Calculated properties

## monoclinic hafnia, v$_{\mathrm{O}}$-F$_{\mathrm{O}}$ complex, charge -2, spin 1/2, on the O site with 4 Hf at a mean 2.20 Å and the O site with 3 Hf at a mean 2.08 Å, about C1 symmetry, nucleus: O with 4 Hf at 2.08 to 2.26 Å, 2.13 Å from the atom with the most spin
r2SCAN on HSE06 geometries results
remark: in a test radical the isotropic part was over 25% off the all-electron value
isotropic ¹⁷O hyperfine coupling a: -10.5 MHz
axial ¹⁷O hyperfine coupling b (A∥ = a + 2b): -5.43 MHz

## α-aluminum oxide, point defect In$_{\mathrm{Al}}$, charge -1, spin 1/2, about C3 symmetry, nucleus: O with 3 Al at 1.80 to 1.90 Å and 1 In at 2.10 Å, 2.1 Å from the atom with the most spin, mean of 3 alike
r2SCAN on HSE06 geometries results
remark: this charge is never the stable one; in a test radical the isotropic part was over 25% off the all-electron value
isotropic ¹⁷O hyperfine coupling a: -147 MHz
axial ¹⁷O hyperfine coupling b (A∥ = a + 2b): -15.8 MHz

## α-quartz silica, point defect Ge$_{\mathrm{Si}}$, charge -1, spin 1/2, about C1 symmetry, nucleus: O with 1 Si at 1.58 Å and 1 Ge at 1.81 Å, 1.81 Å from the atom with the most spin
PBEsol on HSE06 geometries results
remark: a lower, rearranged state exists
isotropic ¹⁷O hyperfine coupling a: -67.5 MHz
axial ¹⁷O hyperfine coupling b (A∥ = a + 2b): -3.47 MHz
quadrupole coupling eQVzz/h of ¹⁷O: -5.88 MHz
net spin on the atom (in its Voronoi cell): 0.028 electrons

## IGZO (P2/m, #10), O$_{\mathrm{i}}$-Al$_{\mathrm{Ga}}$ complex, Ga and Zn ordered in rows, charge +1, spin 1/2, about Cs symmetry, nucleus: O with 1 Zn at 2.00 Å and 3 In at 2.15 to 2.18 Å, 3.77 Å from the atom with the most spin, mean of 2 alike
r2SCAN on HSE06 geometries results
remark: in a test radical the isotropic part was over 25% off the all-electron value
isotropic ¹⁷O hyperfine coupling a: -7.03 MHz
axial ¹⁷O hyperfine coupling b (A∥ = a + 2b): -7.08 MHz

## monoclinic zirconium dioxide, point defect Ti$_{\mathrm{Zr}}$, charge +2, spin 1, about C1 symmetry, nucleus: O with 3 Zr at 2.02 to 2.24 Å, 2.73 Å from the atom with the most spin
r2SCAN on HSE06 geometries results
remark: a lower, rearranged state exists; in a test radical the isotropic part was over 25% off the all-electron value
isotropic ¹⁷O hyperfine coupling a: -8.27 MHz
axial ¹⁷O hyperfine coupling b (A∥ = a + 2b): 3.79 MHz